OH-terminated α-cristobalite SiO2(101) bearing 4.9 single Si–OH groups per square nanometer, surface O atom (bonded to Si, and to Ga of the adsorbate; accepting an H bond from O; 0.4 Å below the adsorbate-free surface's top heavy atom) beside reacted Ga(NMe2)3 (turned into C6H19GaN3 (with H from the slab, on O)), at a coverage of 0.61/nm² by PBEsol ΔSCF on r²SCAN+rVV10 geometries (remark: its lab check passed, but had no case like this; other products may be lower) => core-level O 1s binding energy (from the vacuum level of the adsorbate-free surface, calibrated to one measured line) 536.91 eV, core-level O 1s binding-energy shift (relative to the substrate's own line) -1.03 eV